Calculated properties

r2SCAN+rVV10 predicts that BiThTe (P4/nmm, tetragonal) has a magnetic moment per atom of 0.00 Bohr magnetons per atom.